Computed values

ditantalum silicide (I4/mcm, No. 140), biaxial ε∥ = +1.2%, (110) plane / OFR2 / average volume per atom: 16.1 Å3/atom
CoRhO4 (P2/m) / r2SCAN+D3(BJ) / average volume per atom: 10.6 Å3/atom